Computed values

Formula, Space group, System, Method, Result
ordered Si0.5Ge0.5O2, "I4_1md, no. 109", -1% [001] uniaxial strain, PBEsol, lowest zone-centre optic mode frequency (negative when imaginary) 180.1 1/cm
Al5GaP6, "P31m, no. 157", -, r2SCAN+D3(BJ)-ATM, lowest zone-centre optic mode frequency (negative when imaginary) 102.7 1/cm
PtSi, "P2_13, no. 198", -, PBE, lowest zone-centre optic mode frequency (negative when imaginary) 52.12 1/cm
CaCl2-type CaBr2, -, -, PBE+D3(BJ), lowest zone-centre optic mode frequency (negative when imaginary) 46.22 1/cm; ε∞ (isotropic average) 3.267; orientationally averaged refractive index in the long-wavelength limit 1.807